Computed values

At the PBEsol+D3(BJ) level, TlTeS (P21/c) shows a density of states within about 0.4 eV of the Fermi level of 0.300 states/eV per atom.

At the PBEsol level, LaCoSi (No. 129) shows a net magnetic moment of 0.10 μB per atom.

According to LDA, alpha′-CoFe has a density of states within about 0.2 eV of the Fermi level of 0.925 states/eV per atom, a mean Fermi velocity of 3.243 10⁵ m/s, a spin polarisation near the Fermi level of -66.38 %, a largest spin moment on one atom of 2.588 μB, a magnetocrystalline anisotropy (positive for an easy axis) of 0.000 meV/atom and a magnetocrystalline anisotropy per volume (positive for an easy axis) of 0.000 MJ/m³. In experiments on it, the ordered moment is 2.9 μB (for Fe). In experiments on Fe0.5Co0.5 (alloy), the magnetic anisotropy constant is -0.0068 MJ/m³ (293 K, K1; composition in %).

At the evGW@r2SCAN level, Ga$_2$BN$_3$ (No. 44) (2.5 GPa) shows a computed band gap of 4.41 eV.

According to PBEsol, Sn$_4$SO$_7$ (No. 146) has a computed band gap of 0.20 eV.

At the PET-OMat-S+D3(BJ) (machine-learned potential) level, BiSbSeTe$_2$ (No. 160) shows a formation energy of -0.23 eV per atom.

At the evGW0@r2SCAN level, 2H-YCuO$_2$ (No. 194) shows a computed smallest direct gap of 4.302 eV and a median energy of the optical transitions of 8.786 eV.

At the PET-OMat-S (machine-learned potential) level, Co2Pt4AuCu (P4mm) shows a shear modulus (Hill average) of 63.89 GPa, a Young's modulus (Hill average) of 171.9 GPa, an elastic constant C11 of 324.6 GPa, an elastic constant C12 of 100.7 GPa, an elastic constant C13 of 146.8 GPa and an elastic constant C33 of 232.4 GPa.

According to HSE06, CsTlCu2F4 (I222) has a computed band gap of 3.55 eV.

At the rev-vdW-DF2 level, ZnBi2Se4 (R3m) shows a formation energy of -0.29 eV per atom.

At the MS1 level, Sc$_4$AsTeSe$_3$ (No. 1) (Cm site ordering) shows a density of states within about 0.4 eV of the Fermi level of 0.332 states/eV per atom.

At the rVV10 level, C$_4$H$_9$N$_7$ (No. 11) shows a computed band gap of 4.77 eV.

According to PBEsol, MnFe$_6$Al$_5$ (No. 65) has a longest distance from Mn to its first shell of neighbours of 2.433 Å.

According to MACE-MPA-0 (machine-learned potential), MgCu$_2$SiTe$_3$S (No. 7) has a formation energy of -0.38 eV per atom.

At the PET-OMat-S (machine-learned potential) level, TiCoIrCu (P4222) shows a volume of 13.2 Å³ per atom.

At the PBEsol level, BaMgCo$_5$P$_2$ (No. 123) shows a computed band gap of 0.00 eV.

According to HSE06, Ti$_2$W$_3$Ni (No. 5) (4 GPa) has a volume of 15.1 Å³ per atom.

According to GW (G0W0@r2SCAN), RbPbCl$_3$ (No. 148) has a computed smallest direct gap of 5.950 eV.

According to MACE-MPA-0 (machine-learned potential), Cu$_2$GaVS$_4$ (No. 82) (remark: without LO-TO splitting) has a highest zone-center phonon frequency of 319 cm⁻¹.

According to PBEsol+D3, SrCa$_4$MgS$_6$ (No. 12) (remark: doubtful) has a mean electron effective mass of 0.41 electron masses.

At the LDA+U level, La$_2$In$_2$Ge$_2$O (No. 139) shows a density of states within about 0.2 eV of the Fermi level of 0.551 states/eV per atom.

According to r2SCAN, CoPt$_3$ (No. 129) has a computed band gap of 0.00 eV.

According to PBEsol, Ga2SeS (P2/m) has a lattice constant a of 4.530 Å, a lattice constant b of 3.758 Å, a lattice constant c of 9.911 Å, a density of 4.932 g/cm³, a mean distance to the nearest neighbour of 2.394 Å and a β of the conventional cell of 91.42 °.

According to HSE06, Pd$_4$CuNiIn$_6$ (No. 139) has a formation energy of -0.51 eV per atom.

According to PBEsol, Rb2CaMgSb2 (P-4m2) has a shear modulus (Hill average) of 11.99 GPa, a Young's modulus (Hill average) of 30.25 GPa, an elastic constant C11 of 43.92 GPa, an elastic constant C12 of 9.28 GPa and an elastic constant C13 of 13.27 GPa.

According to PBEsol, Pt$_7$NiGe$_4$ (No. 12) (in the Co$_7$NiGe$_4$ lattice) has a density of states within about 0.4 eV of the Fermi level of 0.450 states/eV per atom.

At the r2SCAN level, CrFe$_3$Te$_4$ (No. 215) ((001) biaxial strain, ε = -2%) (remark: doubtful) shows an energy relative to the unstrained cell of 1.756 meV/atom and a mean in-plane stress, positive in tension of -0.459 GPa.

According to vdW-DF3-opt2, Ti3VSiC2 (Cmcm) has a computed band gap of 0.00 eV.

At the r2SCAN0 level, SnSi4O9 (C2) (at 4.5 GPa) shows a computed band gap of 5.29 eV.

At the RPA@r2SCAN level, CaAl$_2$ (No. 166) shows a formation energy of 0.04 eV per atom. In experiments on CaAl2 (Fd-3m), the formation enthalpy is -100 kJ/mol, or -0.346 eV/atom.

At the SCAN level, RbFeO6I (P312) shows a net magnetic moment of 0.22 μB per atom.

At the mBJ level, alpha-CaF$_2$ (-0.5% uniaxial strain parallel to [111]) shows a mean electron effective mass of 3.30 electron masses.